{"formula": "LaCr3O6", "sg": "Cmcm", "xc": "r²SCAN+U", "energy above the convex hull of competing phases [meV per atom]": 44}
{"formula": "Ba4YBi2TaO12", "sg": "P2/m", "xc": "DFT (r2SCAN)", "energy above the convex hull of competing phases [meV per atom]": 12}
{"formula": "V3CrCoB4", "sg": "Cm", "xc": "DFT (r2SCAN)", "energy above the convex hull of competing phases [meV per atom]": 46, "density of states at the Fermi level [per eV per atom]": 0.49}
{"formula": "GaCrF6", "sg": "P312", "xc": "r²SCAN+U", "energy above the convex hull of competing phases [meV per atom]": 24}
{"formula": "MgAl2Zr7N11", "sg": "Cm", "xc": "DFT (r2SCAN)", "energy above the convex hull of competing phases [meV per atom]": 79, "atomization energy per atom [eV/atom]": 6.54, "density of states at the Fermi level [per eV per atom]": 0.19}
{"formula": "Mg3Zn3Mn2Mo7ON14", "sg": "P3m1", "xc": "DFT (r2SCAN)", "energy above the convex hull of competing phases [meV per atom]": 11, "atomization energy per atom [eV/atom]": 5.00}
{"formula": "TlNbO2F2", "sg": "Pc", "xc": "r²SCAN+rVV10", "energy above the convex hull of competing phases [meV per atom]": -7}
{"formula": "Zn2BiSb3", "sg": "P21/c", "xc": "DFT (r2SCAN)", "remark": "with spin-orbit coupling", "energy above the convex hull of competing phases [meV per atom]": 48}
{"formula": "Cs4KNiO4", "sg": "P21/c", "xc": "r²SCAN+U", "energy above the convex hull of competing phases [meV per atom]": 48}
{"formula": "Ba4PbBi2SbO12", "sg": "R-3", "xc": "DFT (r2SCAN)", "energy above the convex hull of competing phases [meV per atom]": 17, "density of states at the Fermi level [per eV per atom]": 0.14}
{"formula": "silicon(II) sulfide", "sg": "Pnma", "xc": "r²SCAN+D4", "energy above the convex hull of competing phases [meV per atom]": 438}
{"formula": "Cs4B6Sb11", "sg": "C2/m", "xc": "hybrid DFT (HSE06)", "remark": "with spin-orbit coupling", "energy above the convex hull of competing phases [meV per atom]": 42}
{"formula": "BaW6Te6", "sg": "P-6", "xc": "r²SCAN+rVV10", "remark": "with spin-orbit coupling", "energy above the convex hull of competing phases [meV per atom]": 57}
{"formula": "Sc3C4", "sg": "I4/m", "xc": "DFT (r2SCAN)", "energy above the convex hull of competing phases [meV per atom]": 40, "density of states at the Fermi level [per eV per atom]": 0.30}
{"formula": "Rb3As9P2", "sg": "Pbcn", "xc": "r²SCAN+rVV10", "energy above the convex hull of competing phases [meV per atom]": 12}
{"formula": "Hg2GaTe3Br", "sg": "P21", "xc": "r²SCAN+rVV10", "remark": "with spin-orbit coupling", "energy above the convex hull of competing phases [meV per atom]": 41}